Simulation summary

compound, space group, system, functional, result
PtAu4, I4/m, "neutral Pt self-interstitial, 30-atom simulation cell", DFT (LDA), DOS near E_F (about ±0.4 eV) 0.421 states/eV per atom
WRh, P-1, -, PBEsol+DMFT, largest long-lived d-shell local moment in the paramagnetic state 0.028 μ_B; highest instantaneous on-site magnetic moment of the d electrons 1.274 μ_B; quasiparticle mass renormalization 1.040